Pd<sub>2</sub>Te<sub>2</sub>SeS (Pm), P at the Se position, substituted fraction x = 1/4 by MACE-MPA-0 (machine-learned potential) -> substitution energy E<sub>sub</sub> 0.60 eV
Ti<sub>2</sub>ZrN<sub>3</sub> (I4/mmm), Sn at the Ti position, substituted fraction x = 1/10 by LDA (remark: doubtful: it includes the strain energy of another functional's geometry) -> substitution energy E<sub>sub</sub> 6.66 eV
Au3Ag3Sn2 (Amm2), In substituting for Au (site 2 of 2), 1 in 12 by PBEsol (remark: doubtful: it includes the strain energy of another functional's geometry) -> substitution energy E<sub>sub</sub> 0.19 eV
Mg3Zn2O5 (C2/m), Li substituting for Zn, 1 in 6 by PBEsol -> substitution energy E<sub>sub</sub> 0.09 eV
GaAl<sub>4</sub>As<sub>5</sub> (R3m), S at the As position (site 2 of 5), substituted fraction x = 1/15 by PBE (remark: doubtful: it includes the strain energy of another functional's geometry) -> substitution energy E<sub>sub</sub> 0.35 eV
Mg<sub>2</sub>AsI (P3m1), Li at the Mg position (3-fold site), ε<sub>biaxial</sub> = -0.75%, strain plane (0001) in the ordered-cell basis, doping level 1/18 by vdW-DF-cx (remark: doubtful: it includes the strain energy of another functional's geometry) -> substitution energy E<sub>sub</sub> 0.92 eV
RuCuAl<sub>4</sub> (R-3m), Si at the Al position (10-fold site), substituted fraction x = 1/16 by PET-OMAD-S (machine-learned potential) -> substitution energy E<sub>sub</sub> -0.76 eV
Ta2TiC3 (C2/m), Ge substituting for C (next to 6 Ta), under -0.75% of biaxial strain in the (11-20) plane ({110} on the underlying cubic axes), 1 in 12 by SevenNet-l3i5 (machine-learned potential) -> substitution energy E<sub>sub</sub> 3.63 eV
TaMoSe<sub>4</sub> (P-6m2), P at the Se position (next to 3 Ta), substituted fraction x = 1/16 by vdW-DF-C09 (remark: doubtful: it includes the strain energy of another functional's geometry) -> substitution energy E<sub>sub</sub> 1.29 eV
WMoO<sub>6</sub> (P4mm), Ta at the Mo position, substituted fraction x = 1/4 by PBE -> substitution energy E<sub>sub</sub> -1.46 eV
ZnGaAlO<sub>4</sub> (Imma), Li at the Zn position, substituted fraction x = 1/4 by AM05 (remark: doubtful: it includes the strain energy of another functional's geometry) -> substitution energy E<sub>sub</sub> 1.20 eV
Ge<sub>2</sub>Si<sub>5</sub> (R3m), B at the Si position (site 3 of 10), substituted fraction x = 1/30 by SevenNet-l3i5 (machine-learned potential) -> substitution energy E<sub>sub</sub> 0.47 eV
CaZrS<sub>3</sub> (Pnma), As at the S position (next to 2 Zr), substituted fraction x = 1/24 by MACE-MPA-0 (machine-learned potential) -> substitution energy E<sub>sub</sub> 2.07 eV
rutile SnO<sub>2</sub> (P4<sub>2</sub>/mnm), Bi at the Sn position, 1-in-8 doping, with +3% equibiaxial strain parallel to (001) by MACE-MPA-0 (machine-learned potential) -> substitution energy E<sub>sub</sub> 2.31 eV
TaNbO<sub>5</sub> (Pmn2<sub>1</sub>), P at the O position (next to 2 Nb and 1 Ta), substituted fraction x = 1/20 by PBE -> substitution energy E<sub>sub</sub> 6.25 eV
Na<sub>3</sub>AsS<sub>4</sub> (I-43m), Ge at the As position, substituted fraction x = 1/4 by PET-OMat-S (machine-learned potential) -> substitution energy E<sub>sub</sub> -0.07 eV
A15 Nb<sub>3</sub>Pt, Ta at the Nb position, substituted fraction x = 1/24 by PBEsol -> substitution energy E<sub>sub</sub> -0.01 eV
Th<sub>2</sub>SiGeO<sub>8</sub> (I-4m2), B at the Ge position, substituted fraction x = 1/4 by r2SCAN+D3(BJ)-ATM (remark: doubtful: it includes the strain energy of another functional's geometry) -> substitution energy E<sub>sub</sub> 0.95 eV
LaNiBN (P4/nmm), Cu at the Ni position, substituted fraction x = 1/8 by LDA -> substitution energy E<sub>sub</sub> 0.95 eV
TiV3Al2C2 (P3m1), Ge substituting for Al (next to 6 Al and 6 V), 1 in 8 by r2SCAN+SOC (remark: doubtful: it includes the strain energy of another functional's geometry) -> substitution energy E<sub>sub</sub> 0.19 eV
HfNbS4 (P-3m1), Ta substituting for Nb, 1 in 4 by LDA -> substitution energy E<sub>sub</sub> 0.02 eV
Hf<sub>2</sub>S<sub>3</sub>Se (P3m1), As at the S position (site 3 of 3), substituted fraction x = 1/12 by MACE-MPA-0+D3(BJ) (machine-learned potential) -> substitution energy E<sub>sub</sub> 2.47 eV
SiGe (P63mc), Al substituting for Si (site 2 of 2), 1 in 16 by r²SCAN -> substitution energy E<sub>sub</sub> 0.52 eV
Sn<sub>5</sub>SiC<sub>6</sub> (P31m), B at the C position (site 3 of 3), substituted fraction x = 1/18 by PBE (remark: doubtful: it includes the strain energy of another functional's geometry) -> substitution energy E<sub>sub</sub> 0.34 eV
CoNi<sub>3</sub>Si<sub>8</sub> (Pmmm), Ga at the Si position (next to 4 Ni), substituted fraction x = 1/16 by PBE (remark: doubtful: it includes the strain energy of another functional's geometry) -> substitution energy E<sub>sub</sub> -0.08 eV
Ti<sub>2</sub>Nb<sub>2</sub>CN<sub>3</sub> (I4/mmm), P at the N position (next to 2 Nb and 4 Ti), substituted fraction x = 1/12 by LAK (remark: doubtful: it includes the strain energy of another functional's geometry) -> substitution energy E<sub>sub</sub> 2.88 eV
tetragonal SrHfO<sub>3</sub> (I4/mcm), La at the Sr position, substituted fraction x = 1/6 by LDA (remark: doubtful: it includes the strain energy of another functional's geometry) -> substitution energy E<sub>sub</sub> 1.01 eV
WSTe (P-3m1), As at the Te position, ε<sub>biaxial</sub> = -2.25%, strain plane (0001) in the ordered-cell basis, doping level 1/8 by PET-OMat-S+D3(BJ) (machine-learned potential) -> substitution energy E<sub>sub</sub> -0.21 eV
trigonal Hf2SSeTe2 (P3m1), La_Hf center (site 2 of 4), 1 in every 12 substituted by PBE+D3(BJ) -> substitution energy E<sub>sub</sub> 0.34 eV
SnSi<sub>4</sub>C<sub>3</sub>Ge<sub>2</sub> (Cm), B at the Si position (site 4 of 4), substituted fraction x = 1/12 by PBE+D3(BJ) (remark: doubtful: it includes the strain energy of another functional's geometry) -> substitution energy E<sub>sub</sub> -0.98 eV
In2GaAl2N5 (R3m), Ge substituting for In (site 2 of 2), 1 in 6 by PBEsol -> substitution energy E<sub>sub</sub> -0.17 eV
TaAs (I41md), P substituting for As, 1 in 18 by SevenNet-0 (machine-learned potential) -> substitution energy E<sub>sub</sub> -0.77 eV